[HISS] H interstitial near the amorphous SiO2/amorphous InGaZnO4 interface, 0.6 Å into the amorphous InGaZnO4 from interface 2, bonded to 1 O at charge +1, bonded to 1 O at charge -1, Fermi level at the VBM of amorphous InGaZnO4, against H2 molecules (remark: one site in one model; the H stays a proton, with its electrons on the stack's own atoms; its depth differs with its charge; not checked against measurements): formation energy (charge -1) = 3.87 eV
[r²SCAN+rVV10] zinc- and hafnium-codoped wurtzite AlN, with 16.7% and 16.7% of cation sites occupied, respectively, film orientation (0001), 0% biaxial strain, Al32Zn8Hf8N48 simulation cell, one quasi-random structure: effective coordination number of Al = 3.9, mean bond length of Al = 1.898 Å, effective coordination number of Zn = 3.9, mean bond length of Zn = 2.036 Å, effective coordination number of Hf = 4.0, mean bond length of Hf = 2.043 Å